Sb4AsPS4 (Cm)
functional: r²SCAN+SOC
remark: doubtful: it includes the strain energy of another functional's geometry
formation enthalpy: -0.20 eV atom⁻¹

La₂AsBi (R3̄m)
functional: r²SCAN
formation enthalpy: -1.56 eV atom⁻¹

TiNbNi (I4mm)
functional: r²SCAN+rVV10
formation enthalpy: -0.18 eV atom⁻¹

Zr₄N₂SbS (P6̄m2)
functional: HSE
formation enthalpy: -1.50 eV atom⁻¹

Al₄P₃As (Pmm2)
functional: GGA-PBEsol
formation enthalpy: -0.54 eV atom⁻¹

CdZn5S4Se2 (P3m1)
functional: GGA-PBEsol
formation enthalpy: -0.72 eV atom⁻¹

Hf₂CuAl (Amm2)
functional: rev-vdW-DF2
remark: doubtful: it includes the strain energy of another functional's geometry
formation enthalpy: -0.24 eV atom⁻¹

NiC₂N₂S₂ (C2/m)
functional: r²SCAN+rVV10
formation enthalpy: 0.05 eV atom⁻¹
experimental value: formation enthalpy = 22.8 kcal/mol, or 0.141 eV/atom (298 K)

Y₂Pd₂CdHgGe₄ (C222)
functional: LAK
remark: doubtful: it includes the strain energy of another functional's geometry
formation enthalpy: -0.35 eV atom⁻¹

Au₂In (Cmcm)
functional: MACE-MPA-0 (machine-learned potential)
remark: doubtful: it relaxed to a cell whose proportions differ from the given one's by over 8%
formation enthalpy: -0.13 eV atom⁻¹

Lu₄SnN₂S (P6̄m2)
functional: r²SCAN+SOC
formation enthalpy: -1.70 eV atom⁻¹

RuSi (F4̄3m)
functional: r²SCAN-L
formation enthalpy: 0.25 eV atom⁻¹
experimental value: RuSi (phase not stated): formation enthalpy = -67 kJ/mol (298 K)

CdSrICl₃ (R3m)
functional: optB88-vdW
formation enthalpy: -1.79 eV atom⁻¹

ZrAlB₄ (Pmma), 2/2 superlattice
functional: GGA-PBEsol
formation enthalpy: -0.50 eV atom⁻¹

V₂Ta (P3̄m1)
functional: PET-MAD-S 1.6 (machine-learned potential)
formation enthalpy: 0.03 eV atom⁻¹

Ga4SnSb2S (I-42m)
functional: r²SCAN
formation enthalpy: -0.25 eV atom⁻¹

Sc₂ZnGeO₆ (R3)
functional: r²SCAN+D3(BJ)-ATM
formation enthalpy: -2.80 eV atom⁻¹

NaAlH₄ (Cmcm)
functional: r²SCAN+D3(BJ)-ATM
formation enthalpy: -0.20 eV atom⁻¹
experimental value: NaAlH4 (I41/a): formation enthalpy = -27 kcal/mol (298 K, crystalline)

chalcopyrite ZnGeAs2 (I-42d)
functional: HSE
formation enthalpy: -0.24 eV atom⁻¹
experimental value: formation enthalpy = -73.2 kJ/mol

Ba2CaO3 (Immm)
functional: r²SCAN
formation enthalpy: -2.87 eV atom⁻¹

LiZnSeCl (R3m)
functional: GGA-PBEsol
formation enthalpy: -1.19 eV atom⁻¹

KAg₃Se₂ (P3̄m1)
functional: PET-MAD-S 1.6 (machine-learned potential)
formation enthalpy: -0.47 eV atom⁻¹

InWO₄ (Cmmm)
functional: r²SCAN
formation enthalpy: -2.01 eV atom⁻¹

Ti₄SiC₃ (Pm3̄m)
functional: PET-MAD-S 1.6 (machine-learned potential)
formation enthalpy: -0.56 eV atom⁻¹